First-principles data

AlSb (F-43m) with 6.25% of the Sb atoms replaced by Te (1.1×10²¹ cm⁻³), periodic impurity array (q = 0), undoped r2SCAN+rVV10 latt. params., w/o SOC by LAK on r²SCAN geometries (remark: the same calculation in HSE06 missed its lab check) -> m*e,opt of the undoped host in the RBA at matched carrier density 0.413 m0, unscreened ħω_p (undoped host, rigid bands, same electron concentration) 1.89 eV
cubic SrTiO3 (Pm-3m) with Cl on 1.23% of the O sites (6.2×10²⁰ cm⁻³), periodic array of neutral dopants, at the undoped r2SCAN lattice, no spin-orbit coupling by r2SCAN (remark: the same calculation in HSE06 missed its lab check; forms that distort the whole host were lower) -> m*e,opt of the undoped host in the RBA at matched carrier density 0.714 m0, unscreened ħω_p (undoped host, rigid bands, same electron concentration) 1.10 eV
cerium-doped α-Ga2O3, R-3c, with Ce substituting for 1.56% of the Ga atoms (6.5×10²⁰ /cm³), neutral dopants in a periodic supercell, undoped r2SCAN lattice parameters, without SOC by TASK on r²SCAN geometries (remark: the same calculation in HSE06 missed its lab check; dopant states pin the Fermi level, so the carrier count is an estimate) -> m*e,opt of the undoped host in the RBA at matched carrier density 0.315 m0, unscreened ħω_p (undoped host, rigid bands, same electron concentration) 0.694 eV
BP (F-43m) with Se on 3.12% of the P sites (1.3×10²¹ cm⁻³), periodic array of neutral dopants, at the undoped r2SCAN lattice, no spin-orbit coupling by LAK on r²SCAN geometries (remark: the same calculation in HSE06 missed its lab check) -> m*e,opt of the undoped host in the RBA at matched carrier density 0.416 m0, unscreened ħω_p (undoped host, rigid bands, same electron concentration) 2.11 eV